Calculated properties

| formula | space group | case | functional | remark | result |
|---|---|---|---|---|---|
| cubic PtCeBa2O6 | Fm-3m | calculated at 600 K | DFT (r2SCAN) | - | phonon frequency at 50% of cumulative κ_lat (grain size 100 nm) 103 cm-1; phonon frequency at 90% of cumulative κ_lat (grain size 100 nm) 294 cm-1 |
| BaAl2P2 | P21/c | - | DFT (r2SCAN) | - | mean force-constant self-term for Ba 58 N/m; mean force-constant self-term for Al 139 N/m; mean force-constant self-term for P 133 N/m |
| B1 lead sulphide | - | - | HSE06+SOC | - | Seebeck coefficient S (undoped, DOS scattering, 300 K) 22 μV/K; Seebeck coefficient S (undoped, DOS scattering, 600 K) 10 μV/K; Seebeck coefficient S (undoped, DOS scattering, 900 K) 1 μV/K |
| tetragonal ordered Ba0.5Ca0.5F2 | P4/mmm | - | DFT (r2SCAN) | without LO-TO splitting | highest Γ-point phonon frequency 367 cm-1 |
| CuCrSbO6 | P42nm | - | r2SCAN+U | - | Cu root mean square displacement (1D RMSD) at 0 K 0.035 Å; Cr root mean square displacement (1D RMSD) at 0 K 0.036 Å; Sb root mean square displacement (1D RMSD) at 0 K 0.029 Å; O root mean square displacement (1D RMSD) at 0 K 0.053 Å |
| tetragonal ordered Sr0.8Ca0.2S | I4/mmm | electrons in the conduction band | HSE06+SOC | - | thermoelectric power (TEP) at 900 K with doping of 1e+18 per cubic centimetre -629 μV/K; thermoelectric power (TEP) at 900 K with doping of 1e+19 per cubic centimetre -431 μV/K; thermoelectric power (TEP) at 900 K with doping of 1e+20 per cubic centimetre -238 μV/K; thermoelectric power (TEP) at 900 K with doping of 1e+21 per cubic centimetre -81 μV/K |
| rhombohedral ordered Ba0.5Ca0.5Te | R-3m | p-type carriers | r2SCAN+SOC | - | maximum PF/τ at 300 K 5.1 ×10¹⁰ W/(m K² s); maximum PF/τ at 600 K 15 ×10¹⁰ W/(m K² s); maximum PF/τ at 900 K 26 ×10¹⁰ W/(m K² s) |
| Ba2YCu5S6 | C2/m | - | r2SCAN+SOC | The undoped crystal's own electrons and holes change the coefficient by 10 μV/K or more up to 10¹⁸ per cm³ at 900 K, and the second set's often at heavier doping and lower temperature too. Those values hang on the gap, and on giving electrons and holes the same relaxation time. r2SCAN usually makes a gap too narrow. HSE06 gives these bands a gap of 1.83 eV | intrinsic carrier concentration ni at T = 600 K 3.1e+15 per cm³; intrinsic carrier concentration ni at T = 900 K 2e+17 per cm³ |
| monoclinic Mn2ZrF8·6H2O | C2/c | - | r2SCAN+U+rVV10 and HSE06 | - | static εr 6 |
| MgGaAlTe3Se | P1 | electrons | r2SCAN+SOC | - | thermoelectric power (TEP) at 900 K with doping of 1e+18 per cubic centimetre -571 μV/K; thermoelectric power (TEP) at 900 K with doping of 1e+19 per cubic centimetre -375 μV/K; thermoelectric power (TEP) at 900 K with doping of 1e+20 per cubic centimetre -202 μV/K; thermoelectric power (TEP) at 900 K with doping of 1e+21 per cubic centimetre -90 μV/K |
| hexagonal FeCaOS | P6_3mc | - | r2SCAN and HSE06 | - | highest longitudinal-optic (LO) polar mode frequency 684 cm-1 |
| hexagonal SiP2O7 (silicon diphosphate) | P6_3/m | - | DFT (r2SCAN) | - | high-frequency dielectric constant 2.51; ionic dielectric constant ε_ion 3.27; refr. index 1.58; n_max − n_min 0.001; reflectivity below the band gap 0.051; αel 9.26 Å³ per formula unit |